Calculated properties

Compound & Space group & Case & Theory & Remark & Result \\
\hline
titanium iron cobalt silicide TiFeCoSi & F-43m & fixed CrFeCoSi cell & PBEsol & - & mean NN distance 2.401 Å; Ti-site bond length averaged over the 8 nearest neighbours 2.401 Å \\
InAl2BAs4 & Amm2 & fixed InAl2BP4 cell & r2SCAN & - & mean NN distance 2.223 Å; first-shell ⟨d⟩ at the As site 2.297 Å \\
CdSbO2F & P2_1/m & +1% biaxial strain parallel to (100), zero out-of-plane strain & r²SCAN+D3(BJ) & - & mean NN distance 2.057 Å; minimum first-shell coordination distance d_min of O 1.961 Å; first-shell O bond distance (max.) 2.150 Å \\
SrCaMgAsBi & Cmc2_1 & fixed SrCaMgAsSb cell & r2SCAN & - & mean NN distance 2.861 Å; Bi-site bond length averaged over the 8 nearest neighbours 3.223 Å \\
Ti-Ag-Cu compound Ti2AgCu & P4mm & fixed Hf2AgCu cell & r2SCAN & - & mean NN distance 2.816 Å; Ti-site bond length averaged over the 14 nearest neighbours 3.062 Å \\
In6ZnGeN8 & P-42m & fixed Sc6ZnGeN8 cell & r2SCAN & - & mean NN distance 1.997 Å; In-site bond length averaged over the 4 nearest neighbours 2.122 Å \\
Sc2SbTe & R-3m & fixed Sc2SbSe cell & r2SCAN & - & mean NN distance 2.821 Å; Te-site bond length averaged over the 6 nearest neighbours 2.872 Å \\
zirconium molybdenum silicide ZrMoSi6 & P4/mmm & fixed ZrMoAl6 cell & r2SCAN & - & mean NN distance 2.727 Å; Si-site bond length averaged over the 12 nearest neighbours 2.838 Å \\
In2Al3As3Bi2 & R3m & fixed In2Al3As3Sb2 cell & r2SCAN & - & mean NN distance 2.565 Å; Bi-site bond length averaged over the 4 nearest neighbours 2.750 Å \\
tantalum hafnium indium carbide TaHfInC & P-6m2 & fixed TaNbInC cell & r2SCAN & - & mean NN distance 2.399 Å; Hf-site bond length averaged over the 3 nearest neighbours 2.223 Å \\
ordered Cs0.5Rb0.5CaSb & P4mm & fixed CsRbCa2Bi2 cell & r2SCAN & - & mean NN distance 3.462 Å; Sb-site bond length averaged over the 4 nearest neighbours 3.197 Å \\
monoclinic gallium(III) sulfide & - & under biaxial strain of +2.4% in the (001) plane & r2SCAN & doubtful: two programs disagree under PBEsol & mean NN distance 2.251 Å; minimum first-shell coordination distance d_min of Ga 2.210 Å \\
Y2Ge2O7 (yttrium pyrogermanate) & C2/m & +2% biaxial strain parallel to (001), zero out-of-plane strain & HSE06 & - & mean NN distance 1.854 Å; minimum first-shell coordination distance d_min of Ge 1.757 Å; first-shell Ge bond distance (max.) 1.760 Å \\
Sc-Ti-Zn compound ScTi2Zn6 & P6/mmm & fixed ScZr2Zn6 cell & r2SCAN & - & mean NN distance 2.600 Å; Ti-site bond length averaged over the 14 nearest neighbours 2.977 Å \\
In5AlP4As2 & P3m1 & +2.4% biaxial strain parallel to (0001), zero out-of-plane strain & HSE06 & - & mean NN distance 2.558 Å; minimum first-shell coordination distance d_min of As 2.573 Å; first-shell As bond distance (max.) 2.679 Å \\
Nb-Co compound NbCo5 & Cmmm & fixed NbIr5 cell & r2SCAN & - & mean NN distance 2.677 Å; Co-site bond length averaged over the 12 nearest neighbours 2.741 Å \\